Calculated properties

| Crystal | Symmetry | Functional | Result |
|---|---|---|---|
| As2 Rb4 Se5 | Cm | r²SCAN+rVV10 shifted to the HSE06 gap | refractive index at long wavelengths 2.08; electronic permittivity 4.34; refractive index at 589 nm 2.24; birefringence at long wavelengths 0.205; birefringence at 589 nm 0.282; onset of direct absorption at 1 per μm 2.64 eV |
| Ba4 Nb2 O12 W1 | R3m | r²SCAN | electrons per atom (filled shells, O 2p) 5.0; band centre from the valence band top (filled shells, O 2p) -1.89 eV |
| Mn5 Ru6 Si1 | Immm | r²SCAN | plasma frequency 2.38 eV; rms Fermi velocity 2.23 ×10⁵ m/s; resistivity times mean free path 20.6 ×10⁻¹⁶ Ω m²; lowest plasma frequency 1.89 eV; highest plasma frequency 3.04 eV; resistivity times mean free path along best axis 13.2 ×10⁻¹⁶ Ω m² |
| Ba10 N9 O21 Ta10 | Pmmm | r²SCAN | mean Bader basin volume (Ba) 21.0 Å³; mean Bader basin volume (Ta) 9.5 Å³; mean Bader basin volume (O) 12.4 Å³; mean Bader basin volume (N) 13.9 Å³ |
| BaVF6 | C2/m | r²SCAN+U | density 4.46 g/cm³ |
| As2 La6 P3 Se1 | C2/m | r²SCAN+rVV10 | states at the Fermi level per eV per atom of its element (La 5d) 0.31; states at the Fermi level per eV per atom of its element (La 4f) 0.036; states at the Fermi level per eV per atom of its element (As 4s) 0.001; states at the Fermi level per eV per atom of its element (As 4p) 0.061; states at the Fermi level per eV per atom of its element (P 3p) 0.049; states at the Fermi level per eV per atom of its element (Se 4p) 0.035 |
| Br6 Cs2 Sb1 Tl1 | P2$_{1}$/c | r²SCAN with spin–orbit coupling | valence spin splitting 0.00 meV; valence spin splitting coefficient α 0.00 eV Å; conduction spin splitting 0.00 meV; conduction spin splitting coefficient α 0.00 eV Å |
| Br2 Cs2 F4 Pd1 | I4/mmm | r²SCAN+rVV10 | mean Bader charge (Cs) 0.90 e; mean Bader charge (Pd) 1.45 e; mean Bader charge (Br) -0.34 e; mean Bader charge (F) -0.64 e |
| Al1 Am1 Ba2 O5 | P2$_{1}$ | r²SCAN | electron density of states mass 11 m_e; effective density of conduction states at 300 K 9.7e+20 per cm³; distance to the next conduction band of its spin 0.00 eV; distance to the conduction bottom of the other spin 1.32 eV; hole mass 48 m_e; hole density of states mass 17 m_e |
| Bi1 C1 Sc3 | Pm-3m | r²SCAN | absorption of a small sphere in water (400 to 700 nm) 16 μm²/μm³; absorption of a small sphere in water (700 to 1350 nm) 8.5 μm²/μm³ |
| Au1 Hf2 P1 | R-3m | r²SCAN | width of hyperbolic range 0.00 eV; mean interband ε2 from 800 to 2500 nm 38 |
| Au2 Ba3 Ga4 | C2/m | r²SCAN | formation energy -0.6 eV per atom |
| Mg1 Pd1 Te1 | C2 | r²SCAN | nearest neighbours (Mg–Pd) 2.68 Å; nearest neighbours (Pd–Te) 2.71 Å |
| Ba2 Np1 S6 Sc1 | P2$_{1}$/c | HSE | calculated band gap 1.5 eV |
| Au2 Ca1 Y1 | P4/mmm | r²SCAN | states at the Fermi level per eV per atom of its element (Ca 3d) 0.39; states at the Fermi level per eV per atom of its element (Y 4d) 0.99; states at the Fermi level per eV per atom of its element (Au 5d) 0.080 |
| CaPd4Ag2 | I4/mmm | r²SCAN | states at the Fermi level per eV per atom of its element (Ca 3d) 0.13; states at the Fermi level per eV per atom of its element (Pd 4d) 0.25; states at the Fermi level per eV per atom of its element (Ag 4d) 0.050 |